{"formula": "3C-SiC:Ti (F-43m, 1.56% of Si sites, [Ti] = 7.6×10²⁰ cm⁻³)", "case": "periodic dopants in charge state q = 0, undoped lattice parameters from r2SCAN, w/o SOC", "xc": "HSE06 on r²SCAN geometries", "remark": "this method missed its lab check", "calculated change in the band gap on doping (between the host-like band edges) [eV]": 0.046}
{"formula": "Ta-substituted α-Ga2O3 (R-3c) ([Ta] = 1.3×10²¹ cm⁻³, 3.12% of Ga sites)", "case": "neutral dopant array, unrelaxed cell (undoped r2SCAN lattice), site symmetry 1, SOC off", "xc": "DFT (r2SCAN)", "remark": "the same calculation in HSE06 missed its lab check; another form is close in energy, and other methods may prefer it", "calculated change in the band gap on doping (between the host-like band edges) [eV]": 0.098}